Computed values

crystal; case; theory; remark; core-level Te 3d5/2 binding-energy shift (relative to Te bonded to 2 C in gaseous TeEt2) [eV]
gaseous bis(trimethylsilyl)tellurium (Te(SiMe3)2); Te atom (bonded to 2 Si), gas phase, single molecule; RPBE ΔSCF on r²SCAN+rVV10 geometries; its lab check passed, but lacked some of these elements; -0.87